Simulation summary

When a (0001)-oriented surface of GeNiPd (P6_3/mmc) (no spin) is calculated with PBEsol (remark: perhaps lowered by a distortion), the γ_surf is 1.44 J/m². When CuHg (P4/nmm) is calculated with r²SCAN, the atomic volume is 16.6 Å^3/atom. When MgNbO3 (R3c) is calculated with r²SCAN, the density is 4.95 g/cm3, the formation energy ΔE_cp relative to the most competing phases is 127 meV/atom, the E_coh is 6.12 eV/atom and the electronic density of states at the Fermi level N(E_F) is 0.16 per eV per atom. We ran r2SCAN+rVV10 on CsGe4Hf4Te4 (Cmmm) and found that its E_f is -0.85 eV/atom. When CuMnSe2 (I-42d) is calculated with r²SCAN, the largest site-resolved magnetic moment is 4.06 μ_B, the μ_0M_s is 0.53 T, the modulus of the electron spin polarization P(E_F) is 100 % and the min(E_non-FM) − E_FM is 81 meV per magnetic atom. When Ag3CuPt4 (P2/m) is calculated with r2SCAN+rVV10, the net spin moment is 0.00 Bohr magnetons per atom. When C3TiV5 (C2/m) is calculated with r2SCAN+rVV10, the net spin moment is 0.00 Bohr magnetons per atom. We ran PET-MAD, on structures that it relaxed and DFT didn't on a (001)-oriented surface of RhRu3 (C2/m) (remark: on (001), next to Rh and Ru) and found that its co-adsorption energy of neighbouring H2O fragments from a machine-learning interatomic potential at its own optimised geometries is -0.41 eV. When a (100)-oriented surface of Mo6N15Ti10 (Im-3m) (slab: large) is calculated with r²SCAN, the ΔE_H* (r2SCAN) is -0.64 eV, the ΔE_N* (r2SCAN) is -1.39 eV and the r²SCAN adsorption energy difference ΔE_H* − ΔE_N* is 0.75 eV. We ran r²SCAN on Mo8O48Rb8Sb6TeW (C2) and found that its density is 4.85 g/cm3 and its formation energy ΔE_cp relative to the most competing phases is 20 meV/atom. When Ge2PdPt (P2_1/m) is calculated with r²SCAN, the bulk modulus B is 145 GPa. When Co2FeSn3 (Cmmm) is calculated with PBEsol, the largest site-resolved magnetic moment is 1.78 μ_B, the μ_0M_s is 0.00 T, the modulus of the electron spin polarization P(E_F) is 0.00 % and the min(E_non-FM) − E_FM is -29 meV per magnetic atom.